DFT results

When polar orthorhombic (Pca2_1) HfO₂, Sn on 6.25% of cation sites, uncompensated O vacancies on 3.12% of O sites (σ = 0, one Hf₃₀Sn₂O₆₂ SQS supercell, coherent polarization reversal with polar/spacer layer exchange) is calculated with DFT-r2SCAN (remark: not checked against measurements), the energy of the switched state relative to the initial state, with the dopant sites unchanged is 41.2 meV per formula unit and the c-axis spontaneous polarization, half the polarization change on switching is 46.3 μC cm⁻².
We ran DFT (LDA) on polar orthorhombic (Pca21) HfO₂ with Y on 12.5% of the cation sites and F on 6.25% of the anion sites (σ = 0, one Hf₂₈Y₄O₆₀F₄ SQS supercell, coherent polarization reversal with polar/spacer layer exchange) (remark: not checked against measurements) and found that its energy of the switched state relative to the initial state, with the dopant sites unchanged is 72.6 meV per formula unit and its c-axis spontaneous polarization, half the polarization change on switching is 51.5 μC cm⁻².
We ran DFT-PBEsol on polar orthorhombic (Pca21) ZrO₂ with B on 6.25% of the cation sites and compensating vacancies on 1.56% of the O sites (zero stress, single Zr₃₀B₂O₆₃ SQS, homogeneous polarization switching via Pbcm, O ions crossing the cation planes) (remark: not checked against measurements) and found that its energy of the switched state relative to the initial state, with the dopant sites unchanged is 13.9 meV per formula unit and its c-axis spontaneous polarization, half the polarization change on switching is 62.5 μC cm⁻².
We ran r2SCAN+rVV10 on Hf₀.₅Zr₀.₅O₂ (Pca2₁) doped with Ti at 6.25% of the cation sublattice ((001) film, +2% biaxial strain, Hf₁₅Zr₁₅Ti₂O₆₄ SQS cell, homogeneous polarization switching via the tetragonal phase) (remark: not checked against measurements; the tetragonal structure is no minimum here, so the path may pass by others) and found that its energy of the switched state relative to the initial state, with the dopant sites unchanged is 3.0 meV per formula unit and its c-axis spontaneous polarization, half the polarization change on switching is 43.0 μC cm⁻².